Computed values

According to r2SCAN on r2SCAN+rVV10 geometries, the reaction Si-CH3 + CH3OH → Si-OCH3 + CH4 of one molecule with one Si-CH3 bond in hydrogenated amorphous silicon carbide (SiC:H) with 42% H (modelled as Si40C44H60) (at one 1.87 Å bond picked for a low transition state, with the attacked Si bonded to 1 H and 3 C, and the leaving C to 3 H and 1 Si at angles of 107°, 112° and 114° to the bond) (remark: barely checked against measurements; the glass is a bond-switching model; probably about 0.2 eV too low, to judge by coupled cluster on molecules) has an E(TS) − E(free molecule) − E(empty glass) of 2.05 eV and an activation energy relative to the molecule's lowest-energy state next to the bond of 1.78 eV. At the rev-vdW-DF2 on r2SCAN+rVV10 geometries level, the reaction Ge-Se + CH3OH → Ge-OCH3 + H-Se of one molecule with one Ge-Se bond in vitreous GeSe (at one 2.36 Å bond picked for a low transition state, with the attacked Ge bonded to 4 Se, and the leaving Se to 2 Ge at an angle of 97° to the bond) (remark: barely checked against measurements; a learned potential made the glass; probably about 0.2 eV too low, to judge by coupled cluster on molecules; a higher saddle may lie on the way) shows an E(TS) − E(free molecule) − E(empty glass) of 0.57 eV and an activation energy relative to the molecule's lowest-energy state next to the bond of 1.28 eV. At the r2SCAN on r2SCAN+rVV10 geometries level, the reaction Si-O + HBr → Si-Br + H-O of one molecule with one Si-O bond in amorphous SiO2 of ordinary density, built by bond switching (lowest found in a search over such bonds) (remark: barely checked against measurements; the glass is a bond-switching model; probably about 0.2 eV too low, to judge by coupled cluster on molecules; the attacked bond doesn't fully break) shows an E(TS) − E(free molecule) − E(empty glass) of 0.94 eV. At the HSE06-D3(BJ)//r2SCAN+rVV10 level, the etch step (*Si)2(*SiH)SiH + Br(g) → (*Si)2(*SiH)Si• + HBr(g) (Br• taking H) on H-terminated Si(100)-(2×1) (one H per dimer atom) (1.18 nm² cell) (remark: this method missed its lab check on barriers; a barrierless path may exist; a lower path may exist; semilocal DFT tends to lower or remove radicals' barriers; the saddle may be that of another motion; without the halogen atom's spin-orbit coupling) shows a ΔE‡ measured from the separated reactants of -0.84 eV. According to r2SCAN+rVV10, the reaction Si-O + H2S → Si-SH + H-O of one molecule with one Si-O bond in porous low-k organosilicate glass (SiCOH) with two methyl groups per three Si atoms (simulated as Si27C18O45H54) (at one 1.63 Å bond picked for a low product, with the attacked Si bonded to 3 O and 1 C, and the leaving O to 2 Si at an angle of 151° to the bond) (remark: barely checked against measurements; the glass is a bond-switching model; probably about 0.2 eV too low, to judge by coupled cluster on molecules) has an E(TS) − E(free molecule) − E(empty glass) of 1.50 eV and an activation energy relative to the molecule's lowest-energy state next to the bond of 1.90 eV. According to RPBE//r2SCAN+rVV10, the etch step (*NH)2(*O)Si(OH) + HF(g) + NH3(g) → (*NH)(*O)SiF(OH) + *NH2 + NH3(g) (HF breaking the Si-N back bond, with NH3 as the proton's relay) on a-Si2N2O with coverages of 1.7 nm⁻² for NH2, 3.4 nm⁻² for OH and 3.4 nm⁻² for NH (at the Si that starts bonded to O at 1.62, O at 1.66, N at 1.70 and N at 1.73 Å, whose 1.73 Å bond breaks, 1.18 nm² cell) (remark: r2SCAN+rVV10 missed its lab check on barriers; a higher saddle may lie on the way; its edge-sharing tetrahedra may be unusually reactive; one patch of a glass that a learned potential made; one site of one small amorphous model; the surface is metastable, as it has a lower form) has a ΔE‡ measured from the separated reactants of 0.45 eV and an activation energy of the reverse reaction starting from the adsorbed products of 0.97 eV.